Q: What does r2SCAN give for SrRh2H7 (space group Cmmm)?
A: The mean Bader charge (Sr) is 1.55 e, the mean Bader charge (Rh) is 0.14 e and the mean Bader charge (H) is -0.26 e.

Task: estimate the r2SCAN+rVV10 result for BaSn3S4 (space group Cmcm).
Answer: mean Bader charge (Ba) 1.50 e, mean Bader charge (Sn) 1.00 e and mean Bader charge (S) -1.12 e

Q: What does r2SCAN give for Li2SmTmSe4 (space group P2/m)?
A: The mean Bader charge (Li) is 0.91 e, the mean Bader charge (Sm) is 1.86 e, the mean Bader charge (Tm) is 1.91 e and the mean Bader charge (Se) is -1.40 e.

Q: What does r2SCAN give for Na2ZnSi3O8 (space group P21)?
A: The mean Bader charge (Na) is 0.90 e, the mean Bader charge (Zn) is 1.35 e, the mean Bader charge (Si) is 3.33 e and the mean Bader charge (O) is -1.64 e.

Task: estimate the r2SCAN result for CaMo2O7 (space group P21).
Answer: mean Bader charge (Ca) 1.67 e, mean Bader charge (Mo) 2.72 e and mean Bader charge (O) -1.02 e

Q: What does r2SCAN give for CaYNi8C2 (space group P6/mmm)?
A: The mean Bader charge (Ca) is 1.29 e, the mean Bader charge (Y) is 1.72 e, the mean Bader charge (Ni) is -0.13 e and the mean Bader charge (C) is -0.98 e.

Q: What does r2SCAN give for TaNiP (space group Pnma)?
A: The mean Bader charge (Ta) is 1.29 e, the mean Bader charge (Ni) is -0.13 e and the mean Bader charge (P) is -1.16 e.

Task: estimate the r2SCAN+U result for Ba3NiGe2O8 (space group P-3m1).
Answer: mean Bader charge (Ba) 1.60 e, mean Bader charge (Ni) 1.40 e, mean Bader charge (Ge) 2.38 e and mean Bader charge (O) -1.37 e

Q: What does r2SCAN give for Sc4Rh2PdIn (space group R-3m)?
A: The mean Bader charge (Sc) is 1.56 e, the mean Bader charge (Rh) is -1.84 e, the mean Bader charge (Pd) is -1.56 e and the mean Bader charge (In) is -0.99 e.

Q: What does r2SCAN give for MnFe2Zn (space group P4/mmm)?
A: The mean Bader charge (Mn) is 0.22 e, the mean Bader charge (Fe) is -0.05 e and the mean Bader charge (Zn) is -0.13 e.

Task: estimate the r2SCAN result for Sr2MgCu3Ge4 (space group P-4m2).
Answer: mean Bader charge (Sr) 1.37 e, mean Bader charge (Mg) 1.54 e, mean Bader charge (Cu) -0.31 e and mean Bader charge (Ge) -0.84 e

Task: estimate the r2SCAN result for Ba2CuSbO6 (space group I4/mmm).
Answer: mean Bader charge (Ba) 1.60 e, mean Bader charge (Cu) 1.35 e, mean Bader charge (Sb) 2.98 e and mean Bader charge (O) -1.26 e

Task: estimate the r2SCAN result for TmFe6Sn6 (space group P6/mmm).
Answer: mean Bader charge (Tm) 1.46 e, mean Bader charge (Fe) 0.01 e and mean Bader charge (Sn) -0.25 e

Q: What does r2SCAN give for Ca2Ag3GaSn4 (space group P-4m2)?
A: The mean Bader charge (Ca) is 1.44 e, the mean Bader charge (Ag) is -0.58 e, the mean Bader charge (Ga) is -0.02 e and the mean Bader charge (Sn) is -0.28 e.

Task: estimate the r2SCAN result for Y2CuZn (space group P4/mmm).
Answer: mean Bader charge (Y) 1.50 e, mean Bader charge (Cu) -1.54 e and mean Bader charge (Zn) -1.46 e

Task: estimate the r2SCAN result for Sc8PSe3S4 (space group R-3m).
Answer: mean Bader charge (Sc) 1.62 e, mean Bader charge (P) -1.99 e, mean Bader charge (Se) -1.45 e and mean Bader charge (S) -1.66 e

Task: estimate the r2SCAN+rVV10 result for NpHIBr (space group R3m).
Answer: mean Bader charge (Np) 1.81 e, mean Bader charge (H) -0.60 e, mean Bader charge (I) -0.56 e and mean Bader charge (Br) -0.65 e

Task: estimate the r2SCAN result for Y5RhZn4 (space group P4/mmm).
Answer: mean Bader charge (Y) 1.51 e, mean Bader charge (Rh) -1.88 e and mean Bader charge (Zn) -1.42 e

Task: estimate the r2SCAN+rVV10 result for Ba3P2S8 (space group P-3m1).
Answer: mean Bader charge (Ba) 1.54 e, mean Bader charge (P) 1.74 e and mean Bader charge (S) -1.01 e

Task: estimate the r2SCAN result for Mg2IrZn6 (space group P42/mnm).
Answer: mean Bader charge (Mg) 1.60 e, mean Bader charge (Ir) -1.66 e and mean Bader charge (Zn) -0.26 e

Task: estimate the r2SCAN+rVV10 result for BaCaAs (space group I4/mmm).
Answer: mean Bader charge (Ba) 1.17 e, mean Bader charge (Ca) 1.18 e and mean Bader charge (As) -2.03 e

Task: estimate the r2SCAN result for Sr2Pt4Sn3Bi (space group P-4m2).
Answer: mean Bader charge (Sr) 1.46 e, mean Bader charge (Pt) -1.20 e, mean Bader charge (Sn) 0.53 e and mean Bader charge (Bi) 0.30 e

Task: estimate the r2SCAN+U result for RaLa2Mn2O7 (space group I4/mmm).
Answer: mean Bader charge (Ra) 1.61 e, mean Bader charge (La) 2.11 e, mean Bader charge (Mn) 1.76 e and mean Bader charge (O) -1.34 e

Q: What does r2SCAN give for Sc3CoIr2 (space group P-3m1)?
A: The mean Bader charge (Sc) is 1.57 e, the mean Bader charge (Co) is -0.75 e and the mean Bader charge (Ir) is -1.98 e.

Q: What does r2SCAN give for Sr2Pt4Sn3Sb (space group P-4m2)?
A: The mean Bader charge (Sr) is 1.46 e, the mean Bader charge (Pt) is -1.21 e, the mean Bader charge (Sn) is 0.55 e and the mean Bader charge (Sb) is 0.28 e.

Q: What does r2SCAN+rVV10 give for Ag4GeTe4 (space group Cmcm)?
A: The mean Bader charge (Ag) is 0.17 e, the mean Bader charge (Ge) is 0.45 e and the mean Bader charge (Te) is -0.28 e.

Task: estimate the r2SCAN+rVV10 result for LiTl2RuCl6 (space group P-3m1).
Answer: mean Bader charge (Li) 0.90 e, mean Bader charge (Tl) 0.80 e, mean Bader charge (Ru) 1.17 e and mean Bader charge (Cl) -0.61 e

Q: What does r2SCAN give for TiTa2W2Mo4 (space group C2/m)?
A: The mean Bader charge (Ti) is 1.22 e, the mean Bader charge (Ta) is 0.59 e, the mean Bader charge (W) is -0.55 e and the mean Bader charge (Mo) is -0.32 e.

Task: estimate the r2SCAN+rVV10 result for FrTe3Se (space group P-1).
Answer: mean Bader charge (Fr) 0.80 e, mean Bader charge (Te) -0.09 e and mean Bader charge (Se) -0.53 e

Task: estimate the r2SCAN result for La2Rh4PdSb3 (space group P-4m2).
Answer: mean Bader charge (La) 1.60 e, mean Bader charge (Rh) -0.72 e, mean Bader charge (Pd) -0.43 e and mean Bader charge (Sb) 0.04 e

Q: What does r2SCAN give for CaLa2Ag (space group Immm)?
A: The mean Bader charge (Ca) is 1.28 e, the mean Bader charge (La) is 0.13 e and the mean Bader charge (Ag) is -1.54 e.

Task: estimate the r2SCAN result for Sr3Pd6In2 (space group Im-3m).
Answer: mean Bader charge (Sr) 1.29 e, mean Bader charge (Pd) -0.69 e and mean Bader charge (In) 0.20 e